Computed values

Within DFT (r2SCAN), Hf2CS MAX phase is found to have a resistivity from phonons at 300 K (in the basal plane) of 11.75 μΩ cm, a resistivity from phonons at 300 K (along c) of 23.69 μΩ cm, an electron-phonon coupling constant λ of 0.154 and an electrons' mean free path at 300 K of 22.06 nm.
Within DFT (r2SCAN), RbLi2VO4 in I-42m (on the lattice of KLi2VO4) is found to have a static dielectric constant of 8.0.
rhombohedral Nb3WS8 in R3m, No. 160 was studied in r2SCAN+D3(BJ) (remark: without LO-TO splitting), where its highest zone-center phonon equals 404 cm-1.
CsAg2ScP2O8 in P-3m1 was studied in SevenNet-l3i5 (machine-learned potential), where its volume equals 14.5 Å³/atom.
monoclinic BaPtAs2 in P2/m, No. 10 was studied in DFT-LDA, where its calculated band gap equals 0.00 eV.
Cu2CdSiTe2S2 in Fmm2 was studied in hybrid DFT (HSE06), where its density equals 5.152 g/cm³, its mean distance to the nearest neighbour equals 2.361 Å, its lattice constant a equals 8.179 Å, its lattice constant b equals 8.335 Å, its lattice constant c equals 11.10 Å and its mean distance from S to its 4 nearest neighbours equals 2.390 Å.
Within hybrid DFT (HSE06), monoclinic BaPtZnIn in Cm, No. 8 is found to have a density of states within about 0.4 eV of the Fermi level of 0.458 states/eV per atom.
Within DFT (r2SCAN), hexagonal trimagnesium dinitride (Mg3N2) in P6_3/mmc, No. 194 ((0001) plane strained biaxially by +3%) is found to have a volume of 13.0 Å³/atom.
Within hybrid DFT (HSE06), rhombohedral Na2TlBiBr6 in R3, No. 146 is found to have a calculated band gap of 3.70 eV.
triclinic Ba3SrN4Cl2 in P1, No. 1 was studied in DFT (r2SCAN), where its density equals 4.585 g/cm³, its mean distance to the nearest neighbour equals 2.149 Å, its lattice constant a equals 4.247 Å, its lattice constant b equals 7.106 Å, its lattice constant c equals 7.973 Å and its mean distance from the Cl site to its 6 nearest neighbours equals 3.269 Å.
Within hybrid DFT (HSE06), monoclinic Lu2Cu2S2TeSe in Cm, No. 8 is found to have a calculated smallest direct gap of 1.877 eV.
rhombohedral HgMg2S2Se in R3m, No. 160 was studied in optB88-vdW, where its calculated smallest direct gap equals 0.613 eV.
Within PET-OMAD-S (machine-learned potential), tetragonal YRhCuSi2 in I-4m2, No. 119 (remark: without LO-TO splitting) is found to have a highest zone-center phonon of 424 cm-1.
Within hybrid DFT (HSE06), tetragonal YbNi2Si2 in I4/mmm, No. 139 ((100) plane strained biaxially by -1.5%) is found to have a calculated band gap of 0.00 eV.
orthorhombic PdAgO2 in Pmmm, No. 47 ((001) plane strained biaxially by +1%) was studied in DFT (PBEsol), where its density of states within about 0.2 eV of the Fermi level equals 0.402 states/eV per atom, its mean Fermi velocity equals 3.404 10⁵ m/s, its energy relative to the unstrained cell equals 1.183 meV/atom and its mean in-plane stress, positive in tension equals 1.467 GPa.
Within DFT (PBEsol), tetragonal Li2RaGeSe4 in I-42m, No. 121 ((001) plane strained biaxially by +0.8%) (remark: without LO-TO splitting) is found to have a highest zone-center phonon of 290 cm-1.
GeBiTe3 in R-3 (on the lattice of SiBiTe3) was studied in HSE06+D3(BJ), where its calculated smallest direct gap equals 0.699 eV.
Within DFT (PBEsol), tetragonal YPd2P2 in P4/mmm, No. 123 is found to have a lowest optical phonon at the zone centre (negative if imaginary) of 42.36 cm⁻¹.
Within DFT-LDA, TiS in P-6m2 is found to have a density of states within about 0.4 eV of the Fermi level of 0.372 states/eV per atom.
Within DFT (PBEsol), trigonal Pb2CdSSe2 in P-3m1, No. 164 is found to have a formation energy of -0.52 eV/atom.
Within DFT (PBEsol), Li3TaSSe3 in R3m is found to have a formation energy of -1.02 eV/atom.
Within HSE03, cubic HfRuIrAl in F-43m, No. 216 is found to have a calculated band gap of 0.47 eV.
orthorhombic Au2SiTe3 in Cmc2_1, No. 36 was studied in r2SCAN+rVV10, where its volume equals 29.9 Å³/atom.
CoB in P63/mmc (on the lattice of PtB) was studied in DFT (r2SCAN), where its mean distance to the nearest neighbour equals 2.088 Å and its mean distance from the Co site to its 6 nearest neighbours equals 2.333 Å.
Within PET-OMAD-S+D3(BJ) (machine-learned potential), AlGaN2 in R3m (+1.6% biaxial strain in the (0001) plane) is found to have an energy relative to the unstrained cell of 7.519 meV/atom and a mean in-plane stress, positive in tension of 6.803 GPa.
Ta2NbIr in P4/mmm was studied in DFT (PBEsol), where its bulk modulus equals 248 GPa.
Within DFT (PBEsol), Cs2AgBiBr6 in Fm-3m (at 4 GPa) is found to have an electron effective mass of 0.27 m_e.
LaY2C3O9F3 in Amm2 was studied in DFT (r2SCAN), where its mean distance from Y to its 11 nearest neighbours equals 2.530 Å.
Within DFT-LDA, orthorhombic CGeSi4 in Imm2, No. 44 is found to have a formation energy of 0.25 eV/atom.
Within DFT-LDA, B1 lead monosulfide is found to have a highest zone-centre vibration of the computed cell of 121.7 cm⁻¹.
Within DD-r2SCANH, KAlSe2O8 in C2/m is found to have a calculated band gap of 8.13 eV.
orthorhombic palladium diantimonide (PdSb2) in Pnnm, No. 58 (+2.4% [010] uniaxial strain, lateral dimensions fixed) was studied in hybrid DFT (HSE06) (remark: without LO-TO splitting), where its highest zone-center phonon equals 194 cm-1.